Simulation summary

We ran r²SCAN on orthorhombic Rb2Pd3S4 (rubidium palladium sulfide) (space group Fmmm) and found that its average atomic basin volume of rubidium from Bader analysis is 28.5 Å3, its average atomic basin volume of palladium from Bader analysis is 19.4 Å3 and its average atomic basin volume of sulfur from Bader analysis is 27.4 Å3.
We ran r2SCAN+U on triclinic Ba2MgFe2B2P4O18 (space group P-1) and found that its average atomic basin volume of barium from Bader analysis is 23.6 Å3, its average atomic basin volume of magnesium from Bader analysis is 5.7 Å3, its average atomic basin volume of iron from Bader analysis is 10.0 Å3, its average atomic basin volume of boron from Bader analysis is 1.2 Å3, its average atomic basin volume of phosphorus from Bader analysis is 2.8 Å3 and its average atomic basin volume of oxygen from Bader analysis is 14.8 Å3.
When orthorhombic SrNiPuS3 (strontium nickel plutonium sulfide) (space group Cmcm) is calculated with r²SCAN, the average atomic basin volume of strontium from Bader analysis is 18.6 Å3, the average atomic basin volume of nickel from Bader analysis is 13.1 Å3, the average atomic basin volume of plutonium from Bader analysis is 18.9 Å3 and the average atomic basin volume of sulfur from Bader analysis is 26.2 Å3.
We ran r2SCAN+rVV10 on monoclinic C4H12N12Na2O6 (space group C2/m) and found that its average atomic basin volume of sodium from Bader analysis is 8.2 Å3, its average atomic basin volume of carbon from Bader analysis is 6.4 Å3, its average atomic basin volume of oxygen from Bader analysis is 19.0 Å3, its average atomic basin volume of nitrogen from Bader analysis is 12.9 Å3 and its average atomic basin volume of hydrogen from Bader analysis is 1.9 Å3.
We ran r²SCAN on orthorhombic TlCe2CuS4 (thallium cerium copper sulfide) (space group Cmcm) and found that its average atomic basin volume of thallium from Bader analysis is 30.8 Å3, its average atomic basin volume of cerium from Bader analysis is 20.4 Å3, its average atomic basin volume of copper from Bader analysis is 13.9 Å3 and its average atomic basin volume of sulfur from Bader analysis is 29.4 Å3.
When monoclinic intermetallic MgAu4Bi5 (space group C2/m) is calculated with r2SCAN+rVV10, the average atomic basin volume of magnesium from Bader analysis is 6.3 Å3, the average atomic basin volume of gold from Bader analysis is 26.7 Å3 and the average atomic basin volume of bismuth from Bader analysis is 30.2 Å3.
When trigonal SrScPuO6 (strontium scandium plutonium oxide) (space group P-31c) is calculated with r2SCAN+U, the average atomic basin volume of strontium from Bader analysis is 17.9 Å3, the average atomic basin volume of scandium from Bader analysis is 8.6 Å3, the average atomic basin volume of plutonium from Bader analysis is 13.1 Å3 and the average atomic basin volume of oxygen from Bader analysis is 16.2 Å3.
When monoclinic Na2Ni(PO4)F (space group P21/c) is calculated with r2SCAN+U, the average atomic basin volume of sodium from Bader analysis is 8.2 Å3, the average atomic basin volume of nickel from Bader analysis is 9.1 Å3, the average atomic basin volume of phosphorus from Bader analysis is 2.8 Å3, the average atomic basin volume of oxygen from Bader analysis is 15.6 Å3 and the average atomic basin volume of fluorine from Bader analysis is 11.8 Å3.
When rhombohedral intermetallic Zr2Ti3Ru (space group R-3m) is calculated with r²SCAN, the average atomic basin volume of zirconium from Bader analysis is 19.1 Å3, the average atomic basin volume of titanium from Bader analysis is 14.6 Å3 and the average atomic basin volume of ruthenium from Bader analysis is 27.4 Å3.
We ran r2SCAN+rVV10 on BaAg2SbTe4 (space group I222) and found that its average atomic basin volume of silver from Bader analysis is 24.0 Å3, its average atomic basin volume of barium from Bader analysis is 28.8 Å3, its average atomic basin volume of antimony from Bader analysis is 27.5 Å3 and its average atomic basin volume of tellurium from Bader analysis is 40.7 Å3.
When C6H7N2NaO6 (space group P-1) is calculated with r2SCAN+rVV10, the average atomic basin volume of sodium from Bader analysis is 8.3 Å3, the average atomic basin volume of carbon from Bader analysis is 7.6 Å3, the average atomic basin volume of oxygen from Bader analysis is 17.5 Å3, the average atomic basin volume of nitrogen from Bader analysis is 15.7 Å3 and the average atomic basin volume of hydrogen from Bader analysis is 2.9 Å3.
We ran r²SCAN on orthorhombic intermetallic Sc3HfPt2 (space group Pmc21) and found that its average atomic basin volume of scandium from Bader analysis is 11.7 Å3, its average atomic basin volume of hafnium from Bader analysis is 17.0 Å3 and its average atomic basin volume of platinum from Bader analysis is 34.4 Å3.
When Nb12RhAu3 (space group Pmmm) is calculated with r²SCAN, the average atomic basin volume of niobium from Bader analysis is 16.0 Å3, the average atomic basin volume of rhodium from Bader analysis is 21.2 Å3 and the average atomic basin volume of gold from Bader analysis is 22.8 Å3.
When FeNi3 (space group R-3m) is calculated with r²SCAN, the average atomic basin volume of iron from Bader analysis is 10.6 Å3 and the average atomic basin volume of nickel from Bader analysis is 10.9 Å3.
When monoclinic CsLuCuSe3 (cesium lutetium copper selenide) (space group P21/m) is calculated with r2SCAN+rVV10, the average atomic basin volume of cesium from Bader analysis is 36.6 Å3, the average atomic basin volume of lutetium from Bader analysis is 14.3 Å3, the average atomic basin volume of copper from Bader analysis is 13.6 Å3 and the average atomic basin volume of selenium from Bader analysis is 34.4 Å3.
We ran r²SCAN on monoclinic Y2Co2Ge2C (space group C2/m) and found that its average atomic basin volume of yttrium from Bader analysis is 14.9 Å3, its average atomic basin volume of cobalt from Bader analysis is 13.5 Å3, its average atomic basin volume of germanium from Bader analysis is 21.2 Å3 and its average atomic basin volume of carbon from Bader analysis is 13.1 Å3.